Simulation summary

Cr single atom on a free-standing 1H-MoTe$_2$ monolayer with a single O-for-Te substitution in the top Te layer / HSE06+rVV10 on r2SCAN+rVV10 geometries (remark: not checked against measurements; assumes that the spin changes freely) / barrier to pass through the sheet from its deepest site 1.70 eV
Ta (single atom) / free-standing pristine 1L 1H-MoS$_2$ / RPBE on r2SCAN+rVV10 geometries (remark: not checked against measurements; a lower state that displaces an atom of the sheet isn't counted) / barrier to pass through the sheet from its deepest site 2.23 eV
one cobalt atom on an unsupported, defect-free monolayer of GaS / r2SCAN+rVV10 (remark: not checked against measurements) / barrier to pass through the sheet from its deepest site 1.94 eV
one Cr atom on free-standing pristine monolayer GaSe / r2SCAN+rVV10 (remark: not checked against measurements) / barrier to pass through the sheet from its deepest site 1.04 eV